First-principles data

intermetallic Ca<sub>2</sub>Mg<sub>3</sub>Y (#123), substitutional Cd on the Mg site (Cd<sub>Mg</sub>) (14-fold site), 1-in-12 replacement | vdW-DF-cx (remark: doubtful: it includes the strain energy of another functional's geometry) | energy of substitution -0.58 eV
corundum-type indium oxide, substitutional Pd on the In site (Pd<sub>In</sub>), 1-in-12 replacement | HSE06 (remark: doubtful: it includes the strain energy of another functional's geometry) | energy of substitution 4.41 eV
orthorhombic S1 Se1 Te1 Zn3 (Imm2, orthorhombic), I substituting for Se, 1 of 5 replaced | HSE06 (remark: doubtful: it includes the strain energy of another functional's geometry) | energy of substitution 2.32 eV
alpha-chromium, Cu substitutional (Cu<sub>Cr</sub>), 1-in-32 replacement | LDA (remark: doubtful: it includes the strain energy of another functional's geometry) | energy of substitution 1.24 eV
intermetallic WFeCo<sub>2</sub> (#123), substitutional Zn on the Fe site (Zn<sub>Fe</sub>), 1-in-8 replacement | SevenNet-0 (machine-learned potential) | energy of substitution 1.45 eV
lanthanum manganese rhodium antimonide (La<sub>2</sub>MnRh<sub>3</sub>Sb<sub>4</sub>) (#21), substitutional Ag on the Rh site (Ag<sub>Rh</sub>) (5-fold site), 1-in-9 replacement | SevenNet-l3i5 (machine-learned potential) | energy of substitution 1.11 eV
W3MoS2Se4Te2 (P3m1), P substituting for Se (site 3 of 4), 1 in 12 | rev-vdW-DF2 | energy of substitution 0.99 eV
Pb<sub>3</sub>SnSe<sub>2</sub>Te<sub>2</sub> (#99), substitutional In on the Sn site (In<sub>Sn</sub>), 1-in-4 replacement | PET-OMAD-S (machine-learned potential) (remark: doubtful: it includes the strain energy of another functional's geometry) | energy of substitution 0.04 eV
OsOCl<sub>2</sub> (#71), substitutional F on the O site (F<sub>O</sub>), 1-in-9 replacement | SevenNet-0 (machine-learned potential) (remark: doubtful: it includes the strain energy of another functional's geometry) | energy of substitution 0.23 eV
chalcopyrite zinc tin arsenide, substitutional Si on the Sn site (Si<sub>Sn</sub>), 1-in-8 replacement | PBEsol | energy of substitution 0.08 eV
intermetallic TaMn<sub>4</sub>Rh (#216), substitutional Ru on the Rh site (Ru<sub>Rh</sub>), 1-in-4 replacement | PET-OMat-S (machine-learned potential) | energy of substitution 0.24 eV
RhIn5 (Pmma), Zn substituting for In (site 1 of 4), 1 in 20 | PBEsol | energy of substitution 0.01 eV
stannite CFTS, substitutional Zn on the Cu site (Zn<sub>Cu</sub>), 1-in-8 replacement | r2SCAN (remark: not the ground state) | energy of substitution -0.22 eV
In<sub>6</sub>As<sub>5</sub>Sb (#2), substitutional Ge on the As site (Ge<sub>As</sub>) (site 2 of 3), 1-in-10 replacement | r2SCAN+D3(BJ) | energy of substitution 0.94 eV
hafnium tungsten molybdenum silicide (HfW<sub>2</sub>MoSi<sub>8</sub>) (#69), substitutional Ge on the Si site (Ge<sub>Si</sub>) (next to 1 Mo, 5 Si and 4 W), 1-in-16 replacement | HSE06 (remark: doubtful: it includes the strain energy of another functional's geometry) | energy of substitution 0.60 eV
magnesium scandium bismuth oxide (Mg<sub>2</sub>ScBiO<sub>6</sub>) (#146), substitutional Y on the Sc site (Y<sub>Sc</sub>), 1-in-7 replacement | r2SCAN+D3(BJ)-ATM (remark: doubtful: the cell isn't fully relaxed) | energy of substitution 0.16 eV
strontium platinum phosphide (Sr<sub>4</sub>Pt<sub>3</sub>P) (#25), substitutional Na on the Sr site (Na<sub>Sr</sub>) (next to 4 P and 3 Pt), 1-in-16 replacement | r2SCAN | energy of substitution 1.04 eV
Sn3GeSi6 (Cm), Pb substituting for Sn (site 1 of 3), 1 in 9 | N12 | energy of substitution 0.83 eV
BaNiO2 (Cmcm), In substituting for Ni, 1 in 8 | r2SCAN | energy of substitution 1.40 eV
magnesium mercury selenide (Mg<sub>2</sub>HgSe<sub>3</sub>) (#9), substitutional Cd on the Hg site (Cd<sub>Hg</sub>), 1-in-6 replacement | PBEsol+D3 (remark: doubtful: it includes the strain energy of another functional's geometry) | energy of substitution -0.70 eV
AlICl<sub>6</sub> (#4), substitutional Br on the I site (Br<sub>I</sub>), 1-in-6 replacement | HSE06+D3(BJ) (remark: doubtful: it includes the strain energy of another functional's geometry) | energy of substitution 1.35 eV
Ca5Ir3O12 (P-62m), Cd substituting for Ca (6-fold site), 1 in 10 | PBEsol | energy of substitution 4.62 eV
Sc4As3Se (Pm-3m), Br substituting for Se, 1 in 4 | PET-OMat-S (machine-learned potential) | energy of substitution 1.21 eV
indium tin antimonide (InSnSb) (#156), substitutional Mg on the In site (Mg<sub>In</sub>), 1-in-9 replacement | r2SCAN+rVV10 (remark: doubtful: it includes the strain energy of another functional's geometry) | energy of substitution -0.19 eV
ordered MoS<sub>1.75</sub>Te<sub>0.25</sub> (#156), substitutional Re on the Mo site (Re<sub>Mo</sub>) (site 4 of 4), 1-in-12 replacement | MACE-MPA-0+D3(BJ) (machine-learned potential) | energy of substitution 1.18 eV
Cu2CdSnTe4 (I-42m), Ta substituting for Cu, 1 in 8 | BLYP (remark: doubtful: it includes the strain energy of another functional's geometry) | energy of substitution 1.15 eV
barium uranium zinc oxide (Ba<sub>2</sub>UZnO<sub>6</sub>) (#225), substitutional Sr on the Ba site (Sr<sub>Ba</sub>), 1-in-8 replacement | HSE06 | energy of substitution 0.30 eV
intermetallic ZrNi<sub>2</sub>Al<sub>5</sub> (#139), substitutional Ti on the Zr site (Ti<sub>Zr</sub>), 1-in-5 replacement | MS0 (remark: doubtful: it includes the strain energy of another functional's geometry) | energy of substitution 0.56 eV
platinum tin phosphide (Pt<sub>5</sub>SnP) (#123), substitutional Ni on the Pt site (Ni<sub>Pt</sub>) (11-fold site), 1-in-20 replacement | SevenNet-0 (machine-learned potential) | energy of substitution -0.20 eV
lead hafnium zirconium oxide (Pb<sub>3</sub>HfZr<sub>2</sub>O<sub>9</sub>) (#156), substitutional Sr on the Pb site (Sr<sub>Pb</sub>) (site 3 of 3), 1-in-9 replacement | HSE06 | energy of substitution -4.18 eV
K<sub>3</sub>GeSe<sub>3</sub> (#12), substitutional Ga on the Ge site (Ga<sub>Ge</sub>), 1-in-4 replacement | r2SCAN+rVV10 | energy of substitution 0.17 eV
barium zirconate (BaZrO<sub>3</sub>) (#74), substitutional Pb on the Ba site (Pb<sub>Ba</sub>), 1-in-8 replacement | r2SCAN (remark: doubtful: it includes the strain energy of another functional's geometry) | energy of substitution 4.58 eV